Crystal  Case  Theory  Remark  Dissociation energy into 2 free F atoms, Fermi level at the VBM of GaN [eV]
V_O–2F complex near the Al<sub>2</sub>O<sub>3</sub>/GaN(0001) interface  N-face (000-1) GaN/a-Al<sub>2</sub>O<sub>3</sub> interface 2, 1.1 Å into the Al<sub>2</sub>O<sub>3</sub>  HSE06 hybrid DFT  one site in one model; a nearby site is lower; a lower state of another sort isn't counted; a lower structure may be missing; not checked against measurements  7.59